Computed values

Q: What does r2SCAN give for a (130) slab of B33 ZrAl?
A: The surface formation energy is 1.90 J/m².

Task: estimate the r2SCAN result for AgPtTeO6 (space group C2/c).
Answer: shear modulus G 41 GPa and modulus of elasticity 110 GPa

Q: What does r2SCAN give for hexagonal Ti₃Ni₂Zn₃ (space group P6̄2m)?
A: The particle elongation (Gibbs–Wulff construction) is 1, the flatness of the equilibrium crystal shape is 1.066, the dominant facet family's share of the equilibrium crystal shape (ECS) area is 33 %, the average surface energy of the equilibrium crystal shape is 1.85 J/m², the nanoparticle formation energy (size 5 nm) is -0.105 eV per atom and the Wulff shape sphericity Ψ is 0.97.

Q: What does r2SCAN give for orthorhombic NiPdSi₂ (space group Pmc2₁)?
A: The particle elongation (Gibbs–Wulff construction) is 1.07, the flatness of the equilibrium crystal shape is 1.13, the dominant facet family's share of the equilibrium crystal shape (ECS) area is 19.1 %, the average surface energy of the equilibrium crystal shape is 1.55 J/m², the nanoparticle formation energy (size 5 nm) is -0.317 eV per atom and the Wulff shape sphericity Ψ is 0.95.

Task: estimate the r²SCAN+rVV10 result for tetragonal Ca₂ZnAsN (space group P4/mmm).
Answer: average volume per atom 18.3 Å³ per atom

Task: estimate the DD-r²SCANH result for monoclinic NaErCl₄ (space group P2/c) (remark: 4f levels left out).
Answer: bandgap difference (lowest direct − fundamental, DD-r2SCANH) 0.10 eV

Q: What does r2SCAN give for Y2Al3Si (space group Pmm2)?
A: The ΔHf is -0.58 eV per atom.

Q: What does vdW-DF3-opt2 give for rhombohedral Zr₅As₂Te₄ (space group R3̄m)?
A: The mass density is 7.01 g/cc, the decomposition energy (negative if stable) is 6 meV atom⁻¹ and the total density of states (TDOS) at EF is 0.29 per eV per atom.

Q: What does r2SCAN give for the (100) surface of PbTiO3 (space group Amm2)?
A: The surface formation energy is 0.82 J/m².

Task: estimate the vdW-DF-cx result for monoclinic TlAsO₂ (space group Cc).
Answer: mass density 7.01 g/cc and decomposition energy (negative if stable) -22 meV atom⁻¹

Q: What does BEEF-vdW, on RPBE's structures give for a (101̄1) slab of rhombohedral BaYMg₁₇ (space group R3m)?
A: The OH adsorption energy (BEEF-vdW) is -1.94 eV, the E_ads(Cl) from BEEF-vdW is -2.45 eV and the difference in adsorption energies (Cl minus OH) at the BEEF-vdW level is -0.50 eV.

Q: What does r²SCAN+U give for triclinic Li₄FeW₂SbO₁₂ (space group P1)?
A: The shear modulus G is 102 GPa and the modulus of elasticity is 248 GPa.